Computed values

TiVW2C4 in P-3m1 by DFT-r2SCAN -> density 10.80 g/cm3, cohesive energy per atom 7.38 eV/atom, D(E$_{F}$) 0.29 per eV per atom
AlOF in R3m by r²SCAN+D4 -> cell volume per atom 10.1 Å3/atom
PN$_{4}$H$_{8}$I in P4/nbm by r²SCAN+D4 -> formation enthalpy -0.46 eV/atom
Rh$_{3}$PtAl$_{4}$ in I4/mmm by DFT-r2SCAN -> calculated band gap 0.00 eV
RbMnFeS$_{3}$ in C2/c by r²SCAN+rVV10 -> density 3.38 g/cm3, energy relative to competing phases 32 meV per atom, cohesive energy per atom 4.11 eV/atom
Sc3Co2ZnC3 in Cccm by DFT-r2SCAN -> net spin moment 0.00 μB per atom
weissbergite (TlSbS$_{2}$) in P-1 by DFT-r2SCAN -> density 5.79 g/cm3, energy relative to competing phases -28 meV per atom, cohesive energy per atom 3.05 eV/atom [experiment: density 5.79 g/cm³ (weissbergite)]
Ba$_{3}$(BO$_{3}$)As in P6$_{3}$/mmc by DFT-PBE -> density 4.84 g/cm3, energy relative to competing phases -32 meV per atom, cohesive energy per atom 5.33 eV/atom
Ni$_{2}$MnTeO$_{6}$ in R3 by r²SCAN+U -> largest site-resolved magnetic moment 4.16 μB, magnetization 0.54 T, magnetic energy difference ΔE = E$_{other}$ − E$_{FM}$ (lowest-energy other order) -13 meV per magnetic atom
aragonite-type NdBO$_{3}$ by DFT-PBE -> bulk modulus K 110 GPa
TlBiO$_{2}$ in P2$_{1}$/m by DFT-HSE06 -> calculated smallest direct band-gap energy E$_{g}$,dir 2.66 eV
LaIrAl in P4/nmm by DFT-PBE -> cell volume per atom 23.1 Å3/atom